{"formula": "α-cristobalite SiO₂(101) with 4.9 Q³ silanols/nm²", "case": "surface O atom (bonded to H, and to O of the adsorbate; accepting an H bond from O, donating an H bond to O; 0.1 Å above the adsorbate-free surface's top heavy atom) beside reacted atomic O (turned into HO2 (with OH from the slab, on Si)), surface coverage 0.61 nm⁻²", "xc": "r²SCAN ΔSCF on r²SCAN+rVV10 geometries", "remark": "its lab check passed, but had no case like this; other products may be lower; less sure, as electrons probably drifted into a level that the hole pulls down", "O 1s core-electron binding energy (CEBE) from the adsorbate-free substrate's vacuum level on a scale anchored to one measured line [eV]": 539.68, "ΔEB(O 1s) relative to the substrate line [eV]": 1.71, "ΔBE_final(O 1s) vs. substrate peak [eV]": 0.08}